Calculated properties

Crystal & Symmetry & Method & Shear modulus [GPa] & Young's modulus [GPa] & observed \\
\hline
NdBiO2Br2 & P4mm, tetragonal & r2SCAN+D4 & 27 & 67 & - \\
Ba3Ag2S4 & C2/m & r2SCAN & 22 & 58 & - \\
Ag2InGaS4 & I-4, tetragonal & r2SCAN+rVV10 & 16 & 43 & - \\
Suzuki-type Li6MgBr8 & Fm-3m & r2SCAN+rVV10 & 18 & 44 & - \\
Sc4PS2 & Cmcm & r2SCAN & 50 & 129 & - \\
W3Mo & Fm-3m, cubic & r2SCAN & 153 & 395 & - \\
CaNiGe2 & Cmcm, orthorhombic & PBEsol & 41 & 105 & - \\
HfTi15N16 & Im-3m, cubic & r2SCAN & 199 & 487 & - \\
Sc3SbS & Pnma, orthorhombic & r2SCAN+rVV10 & 53 & 133 & - \\
Ge7Si & P-43m, cubic & r2SCAN+rVV10 & 57 & 138 & - \\
CaLa2S4 (calcium lanthanum sulfide) & I-42d, tetragonal & r2SCAN & 35 & 90 & CaLa2S4 (I-43d): Young's modulus = 95 GPa \\
PrRh2Zn9 & I41/amd, tetragonal & r2SCAN+rVV10 & 41 & 109 & - \\
Sc3RhC4 & C2/m, monoclinic & r2SCAN & 126 & 309 & - \\
NiZnSb & F-43m, cubic & r2SCAN & 41 & 110 & - \\
V9Te8 & P1, triclinic & r2SCAN & 31 & 76 & - \\
KAu2Cd3 & C2/m, monoclinic & LDA & 8 & 22 & - \\
GdYGa2O6 & Pmc21 & r2SCAN & 92 & 240 & - \\
Nb2Te & P4/nmm & r2SCAN+rVV10 & 35 & 91 & - \\
Fe8HfSe15 & P1, triclinic & r2SCAN & 18 & 46 & - \\
Sr8Mn15AgSb16 & Cm & r2SCAN+rVV10 & 24 & 62 & - \\
Sc2NH & P3m1, trigonal & PBEsol & 73 & 183 & - \\
Hf5Al3C & P63/mcm, hexagonal & r2SCAN & 82 & 202 & - \\
HfZr2N3 & P-3m1, trigonal & r2SCAN & 161 & 403 & - \\
eta-carbide W4Co2C & - & r2SCAN & 160 & 411 & - \\
CuMnO3 & P-1, triclinic & r2SCAN & 80 & 208 & - \\
La2ZnO4 & Cmce, orthorhombic & r2SCAN+rVV10 & 65 & 169 & - \\
Ag2PbS3 & Cmc21, orthorhombic & r2SCAN & 10 & 29 & - \\
Zr4BN2 & Cmmm & r2SCAN & 117 & 290 & - \\
LaNbSi & P4/nmm & r2SCAN & 36 & 93 & - \\
τ1-Fe3Al3Si2 & - & r2SCAN & 94 & 233 & - \\
Co4Zn2GaGe & R-3m & r2SCAN & 92 & 232 & - \\
Cu2BeSiTe4 & I-42m, tetragonal & r2SCAN & 31 & 80 & - \\